Simulation summary

Al6As5P (Cm), (0 1 0) surface, t_film = 18.1 Å | GGA-PBE | mean nearest-neighbor separation: 2.433 angstrom | slab thickness d between the centres of the outermost atoms: 16.58 angstrom | shortest interatomic distance d_min: 2.364 angstrom
ordered Sc0.5In0.5N (Pmmn), (0 1 0) surface, t_film = 9.1 Å | GGA-PBEsol | mean nearest-neighbor separation: 2.230 angstrom | slab thickness d between the centres of the outermost atoms: 6.918 angstrom | shortest interatomic distance d_min: 2.155 angstrom
Y2ScGaN4 (Cm), (010) surface, 6.5 Å film | GGA-PBEsol | mean nearest-neighbor separation: 2.012 angstrom | slab thickness d between the centres of the outermost atoms: 6.630 angstrom | shortest interatomic distance d_min: 1.866 angstrom
Mg2ZnCl6 (C2/m), two-dimensional (2D) nanosheet, 2-layer | PBE+D3(BJ) | mean nearest-neighbor separation: 2.485 angstrom | distance between the outermost atomic planes: 8.672 angstrom | average spacing between neighboring layers: 5.893 angstrom